Computed values

We ran HSE06 on LiSrAs (Pnma) and found that its E_f is -1.1 eV/atom. We ran r2SCAN on tetragonal LaNiAs2 (P4/nmm, no. 129) and found that its E_f is -1.0 eV/atom. In the lab, CdFe2O4 (Fd-3m) shows a formation enthalpy of -1069.8 kJ/mol, or -1.584 eV/atom. When spinel cadmium ferrite is calculated with r2SCAN+U, the E_f is -1.6 eV/atom. When ZrTiSe4 (P2/m) is calculated with r2SCAN+rVV10, the E_f is -1.4 eV/atom. In experiments on SrSeO3 (phase not stated), the formation enthalpy is -250.4 kcal/mol, or -2.172 eV/atom (298 K). We ran r2SCAN on monoclinic strontium selenite (SrSeO3) (P2_1/m, no. 11) and found that its E_f is -2.1 eV/atom. When orthorhombic SrAu2Cd5 (Immm, no. 71) is calculated with r2SCAN, the E_f is -0.4 eV/atom. We ran r2SCAN on orthorhombic La3Mg4Rh4 (Immm, no. 71) and found that its E_f is -0.6 eV/atom. When tetragonal NaBeAsO4 (I-4, no. 82) is calculated with r2SCAN+rVV10, the E_f is -2.1 eV/atom. When tetragonal ordered Zr1.5Ti0.5Cu (P4mm, no. 99) is calculated with r2SCAN, the E_f is -0.1 eV/atom. When tetragonal Mg2RuO4 (P4_122, no. 91) is calculated with r2SCAN, the E_f is -2.2 eV/atom. We ran r2SCAN on trigonal SrZn2N2 (P-3m1, no. 164) and found that its E_f is -0.4 eV/atom. In experiments on ZnSnAs2 (I-42d), the formation enthalpy is -58.6 kJ/mol. We ran r2SCAN on chalcopyrite zinc tin arsenide and found that its E_f is -0.3 eV/atom. When AgGaGeS4 (P1) is calculated with r2SCAN, the E_f is -0.5 eV/atom. When tetragonal Ba3PbF8 (I4/mmm, no. 139) is calculated with r2SCAN, the E_f is -3.8 eV/atom. In experiments on MgTe (P63mc), the formation enthalpy is -208 kJ/mol (wurtzite (B4), 298 K). When wurtzite magnesium telluride is calculated with r2SCAN+rVV10, the E_f is -1.0 eV/atom. When tetragonal CrO(PO4) (P4/n, no. 85) is calculated with HSE06+D3, the E_f is -2.0 eV/atom. We ran r2SCAN on monoclinic NaGaP (C2/m, no. 12) and found that its E_f is -0.5 eV/atom. When Zn5TeSe4 (R3m) is calculated with r2SCAN+rVV10, the E_f is -0.8 eV/atom. When YMn2Si2 (I4/mmm) is calculated with r2SCAN, the E_f is -0.6 eV/atom. We ran r2SCAN on cubic Co3ZnN (Pm-3m, no. 221) and found that its E_f is -0.1 eV/atom. When NdNiC (P42/mmc) is calculated with r2SCAN, the E_f is -0.4 eV/atom. When orthorhombic BiTa2O6F (Imma, no. 74) is calculated with r2SCAN, the E_f is -2.7 eV/atom. We ran r2SCAN on orthorhombic FePd5 (Cmmm, no. 65) and found that its E_f is -0.1 eV/atom. We ran r2SCAN on TmCoGa3 (Pnma) and found that its E_f is -0.5 eV/atom. When trigonal MnTi2S6 (P-3m1, no. 164) is calculated with HSE06, the E_f is -1.2 eV/atom. When trigonal TmCoBr (P-3m1, no. 164) is calculated with r2SCAN+rVV10, the E_f is -1.1 eV/atom. Experiment gives Tl7Bi (phase not stated) a formation enthalpy of -23 kJ/mol, or -0.03 eV/atom (298 K). When tetragonal Tl7Bi (I4/mmm, no. 139) is calculated with r2SCAN, the E_f is 0.0 eV/atom. We ran r2SCAN on monoclinic LaZrTa3O11 (C2, no. 5) and found that its E_f is -3.4 eV/atom. We ran r2SCAN on monoclinic Ca2TiTaO6 (P2_1/m, no. 11) and found that its E_f is -3.3 eV/atom. When monoclinic cadmium pyroarsenate (Cd2As2O7) (C2/c, no. 15) is calculated with HSE06, the E_f is -1.3 eV/atom. We ran r2SCAN on orthorhombic Ba2NiZn (Amm2, no. 38) and found that its E_f is 0.0 eV/atom. When monoclinic (NH4)2Cu(C2O4)2 (P2_1/c, no. 14) is calculated with r2SCAN+rVV10, the E_f is -0.9 eV/atom.